Computed values

SevenNet-0 (machine-learned potential) run on Li3P in P6/mmm finished: lowest optical phonon at the zone centre (negative if imaginary) = 93.53 cm⁻¹
MACE-MPA-0 (machine-learned potential) run on L12 AuCu3 in Pm-3m finished: lowest optical phonon at the zone centre (negative if imaginary) = 109.8 cm⁻¹
GFN1-xTB (tight binding) run on In2PAs in P-4m2, +1% biaxial strain in the (110) plane finished: lowest optical phonon at the zone centre (negative if imaginary) = 35.32 cm⁻¹
PBE+D3(BJ) run on 3R-MoSe2 in R3m, No. 160 finished: lowest optical phonon at the zone centre (negative if imaginary) = 168.4 cm⁻¹